cubic HfCrRuAl (110) surface [F-43m], 19.8 Å thin film / r2SCAN meta-GGA (remark: doubtful) / electron work function 4.44 eV